Computed values

HSE06 gives a two-dimensional structure of Cu₂Sb₂S₅ a D(E) averaged from about 0.4 eV below to about 0.4 eV above EF of 0.417 states/eV per atom.